Computed values

[r²SCAN+rVV10] Pu2LiCsS4 [Cmcm, #63]: depth of the opposite-spin VBM below the overall VBM = 1.76 eV, fully spin-polarised energy range at the bottom of the conduction band = 0.91 eV